Computed values

## La5Pt2Sn in #69, Y_La defect (3-fold site), 1-in-20 replacement
r2SCAN+rVV10 results
average DOS within approximately ±0.4 eV of the Fermi level: 0.909 states/eV per atom

## Sc4Si3Ge in #8
PBEsol results
average DOS within approximately ±0.4 eV of the Fermi level: 0.525 states/eV per atom
E_mix (ref. ScSi and ScGe, both Cmcm): 4.122 meV per atom

## HfAsP in #129, Sc_Hf defect, 1-in-8 replacement
r2SCAN+SOC results
average DOS within approximately ±0.4 eV of the Fermi level: 0.312 states/eV per atom

## TaSi2 in P3112
vdW-DF3-opt1 results
average DOS within approximately ±0.4 eV of the Fermi level: 0.301 states/eV per atom

## YSc2RhAl3Si2 in Amm2, neutral Sc vacancy, 36-atom cell
HISS results
average DOS within approximately ±0.4 eV of the Fermi level: 0.181 states/eV per atom

## TaTi2Si3 in P2/m
r2SCAN results
average DOS within approximately ±0.4 eV of the Fermi level: 0.529 states/eV per atom

## La6As2P3Se in #2, V_P^0 defect (site 1 of 2), 36-atom host supercell
HSE12 results
average DOS within approximately ±0.4 eV of the Fermi level: 0.229 states/eV per atom

## Hf5Al11 in #99, Sn_Al defect (site 2 of 7), 1-in-22 replacement
OFR2 results
average DOS within approximately ±0.4 eV of the Fermi level: 0.374 states/eV per atom

## Pt3Al in #140, Ta_Pt defect (site 1 of 2), 1-in-24 replacement
rMS-RPBEl results
average DOS within approximately ±0.4 eV of the Fermi level: 0.436 states/eV per atom

## Sc2SbBi in R-3m, neutral Sc vacancy, 28-atom cell
WC results
average DOS within approximately ±0.4 eV of the Fermi level: 0.339 states/eV per atom

## Sr2IrNi in #160
r2SCAN results
average DOS within approximately ±0.4 eV of the Fermi level: 1.137 states/eV per atom

## V2Pd9Bi in #123, Bi_V^0 defect, 24-atom host supercell
PBEsol results
average DOS within approximately ±0.4 eV of the Fermi level: 0.791 states/eV per atom
spin polarization around the Fermi energy: 47.49 %
net spin magnetisation per cell: 4.29 μB
largest single-site spin moment (m_max): 1.695 μB

## MgPt5P in P4/mmm
TASK results
average DOS within approximately ±0.4 eV of the Fermi level: 0.360 states/eV per atom

## Ti23PdIr8 in I-4m2
HSEsol results
average DOS within approximately ±0.4 eV of the Fermi level: 0.828 states/eV per atom

## Al4Hf2NbC6 in #166, In_Al defect (4-fold site), 1-in-16 replacement
r2SCAN results
average DOS within approximately ±0.4 eV of the Fermi level: 0.174 states/eV per atom

## V2Mo in #227, Va_Mo^0 defect, 24-atom host supercell
PBEsol results
average DOS within approximately ±0.4 eV of the Fermi level: 1.119 states/eV per atom

## Rh3Ga4 in #166, V_Rh^0 defect (14-fold site), 28-atom host supercell
HISS results
average DOS within approximately ±0.4 eV of the Fermi level: 0.343 states/eV per atom

## Ca3Al4Sn2 in #157, Mg_Sn defect, 1-in-6 replacement
r2SCAN results
average DOS within approximately ±0.4 eV of the Fermi level: 0.353 states/eV per atom

## Zr2CoNiPd2Ge3 in #38
HSE06 results
average DOS within approximately ±0.4 eV of the Fermi level: 0.433 states/eV per atom

## Ti8TaW27 in #156
HSE06 results
average DOS within approximately ±0.4 eV of the Fermi level: 0.595 states/eV per atom

## CaY6Se8 in #225, B_i^0 defect, 60-atom host supercell
r2SCAN+rVV10 results
remark: doubtful
average DOS within approximately ±0.4 eV of the Fermi level: 0.325 states/eV per atom

## ZrAuInSn in Pmmm, neutral Zr-on-Au antisite, 32-atom cell
PBEsol results
average DOS within approximately ±0.4 eV of the Fermi level: 0.472 states/eV per atom

## ScNi4Ga in F-43m, Au substituting for Ni, 1 in 16
r2SCAN+rVV10 results
average DOS within approximately ±0.4 eV of the Fermi level: 0.733 states/eV per atom

## AlB2-type ScB2 in P6/mmm, Sb substituting for Sc, 1 in 8
r2SCAN+SOC results
average DOS within approximately ±0.4 eV of the Fermi level: 0.287 states/eV per atom